r2SCAN, of the electrons alone, at long wavelengths run on CsF7W in Pa-3 finished: refractive index = 1.500, birefringence = 0.000
r2SCAN, of the electrons alone, at long wavelengths run on Al2O5Si in Imm2 finished: refractive index = 1.510, birefringence = 0.038 [measured: Al2O5Si (sillimanite, Pnma): refractive index = 1.65 (average over directions), size of the birefringence = 0.021 (single crystal, at 589 nm, maximum birefringence)]
r2SCAN, of the electrons alone, at long wavelengths run on Ba2O6SmTa in Pn-3 finished: refractive index = 2.074, birefringence = 0.000
r2SCAN, of the electrons alone run on Cs2F6KSc in Fm-3m finished: refractive index = 1.490, birefringence = 0.000
r2SCAN, of the electrons alone, at long wavelengths run on LuO7Si2Tl in C2 finished: refractive index = 1.892, birefringence = 0.124
r2SCAN, of the electrons alone run on AlO3Rh in C2/m finished: refractive index = 2.275, birefringence = 0.356
r2SCAN, of the electrons alone, at long wavelengths run on Ac2MgO6Th in P2_1/c finished: refractive index = 2.027, birefringence = 0.043
r2SCAN, of the electrons alone, at long wavelengths run on Ba2F7Sc in Immm finished: refractive index = 1.615, birefringence = 0.018
r2SCAN, of the electrons alone, at long wavelengths run on NaO3Te in Ima2 finished: refractive index = 1.899, birefringence = 0.139
r2SCAN, of the electrons alone, at long wavelengths run on CuLa2LiO4 in P4/mmm finished: refractive index = 2.281, birefringence = 0.056
r2SCAN, of the electrons alone, at long wavelengths run on tetragonal O3SnSr finished: refractive index = 1.989, birefringence = 0.017
r2SCAN, of the electrons alone, at long wavelengths run on MgIn2Te4 in I-4 finished: refractive index = 2.708, birefringence = 0.049